Computed values

rock-salt SrS [Fm-3m] by LDA => calculated electronic band gap 2.69 eV [expt.: band gap = 4.1 eV (298 K)]
ZrSnS3Se [P3m1] by vdW-DF-cx => calculated electronic band gap 0.40 eV
C15 ZrV2 [Fd-3m] by SCAN => calculated electronic band gap 0.00 eV [expt.: band gap = 0 eV (a metal, no gap)]
hafnium ditelluride (HfTe2), two-dimensional structure, parallel bilayer, Te-on-Hf stacking by PBEsol => calculated electronic band gap 0.00 eV
Pt2STe, two-dimensional structure by LDA => calculated electronic band gap 0.00 eV
CsRbAu2Te2 [Pmm2], 1 + 1 superlattice by PBEsol => calculated electronic band gap 0.92 eV
InGaTe2, two-dimensional structure, parallel-stacked bilayer with Te in the hollow position by PBE0+D3(BJ)-ATM => calculated electronic band gap 2.07 eV
SnGeC2 [P-4m2] by HSE06@PBE => calculated electronic band gap 2.08 eV